Calculated properties

NdIrGe (Pnma) | DFT (r2SCAN) | real dielectric function ε_1(633 nm): 0.11 | imaginary dielectric function ε_2(633 nm): 14
Al3La2Li (R-3m) | DFT (r2SCAN) | real dielectric function ε_1(633 nm): -4.1 | imaginary dielectric function ε_2(633 nm): 29
Ni2Sc3Ge4 (C2/m) | DFT (r2SCAN) | real dielectric function ε_1(633 nm): 3.4 | imaginary dielectric function ε_2(633 nm): 19
In3Sb (P63/mmc) | r2SCAN+rVV10 | real dielectric function ε_1(633 nm): -39 | imaginary dielectric function ε_2(633 nm): 37
Sn2InPd3 (P21/m) | DFT (r2SCAN) | real dielectric function ε_1(633 nm): -4.8 | imaginary dielectric function ε_2(633 nm): 14
NiBa (P63/mmc) | r2SCAN+rVV10 | real dielectric function ε_1(633 nm): 3.4 | imaginary dielectric function ε_2(633 nm): 13
IrMgB4 (Pbam) | DFT (r2SCAN) | real dielectric function ε_1(633 nm): 13 | imaginary dielectric function ε_2(633 nm): 9.7
InZnBa (P63/mmc) | DFT (r2SCAN) | real dielectric function ε_1(633 nm): -6.7 | imaginary dielectric function ε_2(633 nm): 9.5
NiCo2Si2 (Pmma) | DFT (r2SCAN) | real dielectric function ε_1(633 nm): -3.2 | imaginary dielectric function ε_2(633 nm): 17
Bi3InBa (Pmn21) | r2SCAN+rVV10 | real dielectric function ε_1(633 nm): -0.13 | imaginary dielectric function ε_2(633 nm): 17
Zn3AuMg2 (Fmmm) | DFT (r2SCAN) | real dielectric function ε_1(633 nm): -9.8 | imaginary dielectric function ε_2(633 nm): 18
InRuCa4 (C2/c) | DFT (r2SCAN) | real dielectric function ε_1(633 nm): -4.6 | imaginary dielectric function ε_2(633 nm): 14